r2SCAN run on cubic Ni3Si (trinickel silicide) (Pm-3m), S bound to the Si vacancy, S in 12-fold Ni coordination finished: Bader charge on S = -0.60 e, S Bader volume = 13.5 Å³
r2SCAN run on cubic WN (tungsten mononitride) (Pm-3m), S diffusing interstitially, between jumps S replaces a lattice N and forces it out, taken at the rate-limiting saddle for 3D migration, where S adjoins 5 N and 4 W and host N lies off the regular sites finished: Bader charge on S = -0.50 e, S Bader volume = 12.8 Å³
r2SCAN on r2SCAN+rVV10 geometries run on hydroxyl-covered monoclinic HfO2(-111) with OH densities of 2.3 nm⁻² (terminal) and 2.3 nm⁻² (bridging), S atom (bonded to O and Cl, and to O of the surface; accepting an H bond from O) of intact adsorbed SOCl2, adsorption density 0.76 nm⁻² (remark: partly dissociated, with a bond stretched by over 18%; at best metastable, as a reacted form is lower) finished: net Bader charge of the sulfur atom in the ground state = 2.14 e
r2SCAN run on 2H-MoS2 (P63/mmc), Nb on Mo's site, 2H polytype, at the measured lattice, charge -1 finished: average partial charge from Bader analysis of 6 sulfur atoms 2.4 Å away from the defect center = -0.71 e, average partial charge from Bader analysis of 6 molybdenum atoms 3.2 Å away from the defect center = 1.22 e, average partial charge from Bader analysis of 3 sulfur atoms 4.0 Å away from the defect center = -0.64 e
r2SCAN run on zinc-blende ZnS (F-43m), Cl_S–V_Zn complex, charge -1, atom: S with 3 Zn at 2.26 to 2.27 Å, 2.2 Å from the defect finished: net Bader charge on S in the ground state = -0.89 e, defect-induced change in the Bader charge on sulfur = 0.05 e